First-principles data

compound, space group, theory, volume [Å³ per atom]
HfWTi₂O₈, "Cmmm, No. 65", DFT-PBEsol, 11.1
Pt₂B, "Fddd, No. 70", PET-MAD-S 1.6 (machine-learned potential), 13.2
K₂Sr₂STe₂, "Immm, No. 71", PET-MAD-S 1.6 (machine-learned potential), 36.5
Ba₈CaSe₃Te₆, "P31m, No. 157", DFT-PBEsol, 38.4
Sb₃AsAg₄Se₈, "R3̄m, No. 166", PET-OMat-S (machine-learned potential), 23.6
CoPd₆Sb, "P4/mmm, No. 123", DFT-PBEsol, 14.8
Nb₂WCu₂Al₄, "Cm, No. 8", SevenNet-l3i5 (machine-learned potential), 15.4
AgIn₂SbTe₂, "Cmc2₁, No. 36", DFT-PBEsol, 33.9
BaSrCaPbSe₄, "P2/m, No. 10", DFT (r2SCAN), 31.0
Lu₄Sc₂IrO₁₂, "P1, No. 1", DFT-PBEsol, 12.1
BiInSb₂Se₆, "Cm, No. 8", r2SCAN+D4, 27.6
MgScRhZn, "F4̄3m, No. 216", DFT-PBEsol, 16.2